DFT results

MgSiO3 in non-crystalline form, reaction Mg-O + NH3 → Mg-NH2 + H-O of one molecule with one Mg-O bond, at one 1.97 Å bond picked for a low transition state, with the attacked Mg bonded to 4 O, and the leaving O to 1 Si and 2 Mg at angles of 91° and 141° to the bond; PBE0-D3(BJ) on r²SCAN+rVV10 geometries (remark: not checked against measurements; a learned potential made the glass; other bonds change too; the search is unsure in glasses with a metal); encounter complex energy relative to the infinitely separated molecule and glass: -1.05 eV
alpha-aluminum oxide (R-3c), silicon–silicon defect pair (Si_Al–Si_Al), charge +1, spin 1/2, about C1 symmetry, nucleus: Al with 6 O at 1.84 to 1.98 Å, 3.36 Å from the atom with the most spin; r²SCAN on HSE06 geometries (remark: this charge is never the stable one); ²⁷Al C_Q: 2.65 MHz; net spin within the atom's Voronoi cell: 0.005 electrons
germanium (Fd-3m), ordered O-for-Ge substitution (1 per 16 Ge sites), neutral Ge15O cell of symmetry Imm2, in tension along [111], other stresses relaxed; r²SCAN (remark: the cell distorts with no load, and only one orientation of that was followed); σ_true (tension, ε = 1%): 1.18 GPa; σ_true (tension, ε = 2.5%): 2.82 GPa; σ_true (tension, ε = 5%): 5.29 GPa; σ_true (tension, ε = 7.5%): 7.48 GPa; σ_true (tension, ε = 10%): 9.03 GPa; σ_true (tension, ε = 12.5%): 10.2 GPa
x = 1.5 composition of a-SiOₓ modeled by Si44O66, one NH3 molecule, at one cell's lowest site, centred 2.2 Å from the nearest atom of the undisturbed glass, closest contact N to Si 1.96 Å, at rest; r²SCAN+rVV10 (remark: the glass is a bond-switching model); total Bader charge of the molecule: 0.06 e; maximum intramolecular bond distance: 1.023 Å; greatest distance moved by any atom of the glass: 0.35 Å; strain energy of the glass network: 1.28 eV
Q³ α-cristobalite SiO2(101) surface (4.9 SiOH nm⁻²), band of the O-H stretch of weakly hydrogen-bonded OH bonded to Si (the lower in wavenumber of 2 such; 3 modes per cell) at the reacting site before the step O-H* + Si(nPr)(OMe)3 → O-Si(nPr)(OMe)2* + MeOH, 1.6 nm² cell; rev-vdW-DF2 (remark: not checked against measurements); infrared band strength per cell for out-of-plane polarisation: 51 km/mol
dissociation of adsorbed HCHO into adsorbed HCO and H on CH2CHCH2-precovered Mo(110) (2.7 CH2CHCH2 per nm²), 1.12 nm² cell; optB88-vdW//rev-vdW-DF2 (remark: the same calculation in rev-vdW-DF2 missed its lab check on clean surfaces' barriers; any barrier to entering the layer is left out); apparent activation barrier, referenced to the gas-phase reactant: -1.68 eV
transition state for gas-phase ligand exchange between ReF6 and SiCl4 to give ReClF5 and SiCl3F, doublet path; ωB97X-D3(BJ); magnitude of the imaginary wavenumber: 70 cm^-1; net Hirshfeld charge on the first reactant moiety: -0.05 e; net spin population on the first reactant fragment: 0.99
the reaction RuCl2(CO)3* + H* → RuCl(CO)3* + HCl* on Ru/Si-terminated CsCl-type RuSi(110) precovered with 10.3 H per nm², 0.97 nm² cell; harmonic transition-state theory on RPBE//rev-vdW-DF2 (remark: an adsorbed state may be short-lived; may be too fast, as any rise to the separated fragments isn't counted); log10 of the forward reaction rate per site in s⁻¹ at unit coverages and 200 °C: 2.1; log10 of the forward reaction rate per site in s⁻¹ at unit coverages and 300 °C: 4.1; log10 of the forward reaction rate per site in s⁻¹ at unit coverages and 400 °C: 5.5
amorphous gallium-zinc oxide (2:1 Ga:Zn), O atom (bonded to 2 Ga and 1 Zn at 1.82 to 1.92 Å), defect-free, quenched sample 8; r²SCAN with semicore states (remark: such values missed their lab check; a learned potential made the glass); NQCC C_Q for ¹⁷O: 5.34 MHz
bare TiN (100) substrate, surface N atom (bonded to 5 Ti, and to Si of the adsorbate; 0.3 Å above the adsorbate-free surface's top heavy atom) beside intact adsorbed Si(OEt)4, coverage 0.86 per nm²; RPBE ΔSCF on r²SCAN+rVV10 geometries (remark: its lab check passed, but had no case like this; the hole is probably overscreened in this small cell); N 1s core-level binding energy relative to E_F (calibrated against one experimental peak): 397.20 eV; ΔBE(N 1s) vs. the substrate peak: -0.02 eV
zinc-blende cadmium sulphide (F-43m), selenium at the sulfur position (Se_S), with the pure elements as reservoirs; HSE06 (remark: not checked against measurements); defect formation enthalpy with the Fermi energy at midgap: 0.08 eV; favoured charge state with the Fermi energy at the middle of the band gap: 0.00 e; formation energy in the 0 charge state with the Fermi level at the valence band maximum: 0.08 eV
Si(110) covered with hydrogen except at the reacting site, band of the Si-H stretch of SiH bonded to three Si (the higher in wavenumber of 2 such; one mode per cell) at the reacting site after the step H2O(g) → OH* + H* (at two bonded surface atoms (bare Si and bare Si)), 1.3 nm² cell; rev-vdW-DF2 (remark: the product may have lower forms); harmonic vibrational frequency: 2069 cm^-1